{"compound": "rhombohedral LaAlO3", "space_group": "R-3c", "system": "Hf on Al's site next to Si on Al's site, charge +2, C1 symmetry", "method": "r²SCAN", "mean separation of the defect's silicon atom from 6 neighbouring oxygen atoms [Å]": 1.806, "total spin magnetic moment [μ_B]": 0}